- Be8NiZn4 (space group #139): PBE magnetic moment 0.00 μB/atom
- AgCrSeTe (space group #160), -1.5% biaxial strain parallel to (0001): PBEsol magnetic moment 0.75 μB/atom
- Co3Au3Sn2 (space group #187), +1.5% biaxial strain parallel to (0001): PBEsol magnetic moment 0.40 μB/atom
- ZrCrMnOs (space group #119), at the lattice parameters of ZrMoMnOs: LDA (remark: doubtful) magnetic moment 0.10 μB/atom
- B20 manganese monosilicide, under uniaxial strain of -1.6% in the [111] direction: r2SCAN magnetic moment 0.50 μB/atom [expt.: unstrained MnSi (B20, P213): saturation moment per atom 0.2 μB (spontaneous moment per Mn; helimagnetic in zero field)]
- CuGaCr2Se6 (space group #146), under uniaxial strain of +1% in the [0001] direction: HSEsol magnetic moment 0.45 μB/atom
- Zr4CrN5 (space group #87): LAK magnetic moment 0.31 μB/atom
- MnAu (space group #221), at the lattice parameters of MnZn: AM05 magnetic moment 0.00 μB/atom
- LiMnPO4 (lithium manganese phosphate) (space group #113): r2SCAN0 (remark: not the ground state) magnetic moment 0.71 μB/atom
- Ni2SiO4 (nickel orthosilicate) (space group #227): PBE magnetic moment 0.57 μB/atom
- L10 NiPt (space group #123), FM: PBEsol magnetic moment 0.50 μB/atom [expt.: NiPt (disordered, Fm-3m): saturation moment per atom 0.25 μB (disordered, vibrating sample magnetometer)]
- Hf2VWMn4 (space group R-3m): LDA magnetic moment 0.00 μB/atom